Computed values

compound; symmetry; case; theory; interatomic distance of the most elongated Zn-S neighbor pair at 12.5% strain in tension [Å]; interatomic distance of the most elongated Zn-S neighbor pair at 13.8% strain in tension [Å]; interatomic distance of the most elongated Zn-S neighbor pair at 15% strain in tension [Å]; interatomic distance of the most elongated Zn-S neighbor pair at 17.5% strain in tension [Å]
ZnS; F4̄3m; under uniaxial tension along [111], all other stress components relaxed; DFT (r2SCAN); 2.566; 2.621; 2.684; 2.850